Simulation summary

## Si(100)-(2×1) with one F on each dimer atom and adsorbed MoCl5, coverage 0.85 per nm², intact
r2SCAN+rVV10 results
remark: at best metastable, as a reacted form is lower in r2SCAN+rVV10
shortest interfacial Mo-F bond, adsorbate Mo to substrate F: 2.38 Å
largest Mo-Cl bond length change upon adsorption: 0.110 Å